First-principles data

Cu2CdSnO4 (P-3m1), at 10 gigapascals | DFT (PBEsol) | magnetization M: 0.06 Bohr magnetons per atom